With r²SCAN+rVV10, we obtain for LuIr2(111) on a hexagonal MoS2(0001) substrate (remark: this method failed a lab check: work of separation) an ideal work of separation of 1.87 J m-2.
Calculations on NbGe2(10-10) deposited on Ba3MgNb2O9(11-20) with r²SCAN+rVV10 with HSE06 band edges (remark: this method failed a lab check: a barrier's change between two metals on one substrate) yield an n-type Schottky barrier height of 0.250 eV and a p-type Schottky barrier height of 4.01 eV.
With r²SCAN+rVV10, we obtain for CsH(100) on a Si(100) substrate, coincidence cell 2 a closest atomic contact across the interface of 3.49 Å and an interface dipole of -1.63 eV.
Calculations on R-3m AgScO2(0001) on Fdd2 PtF4(100), fit 2 with r²SCAN+rVV10 with HSE06 band edges yield a band offset VBM(AgScO2) − VBM(PtF4) of 1.39 eV and a band offset CBM(AgScO2) − CBM(PtF4) of 1.61 eV.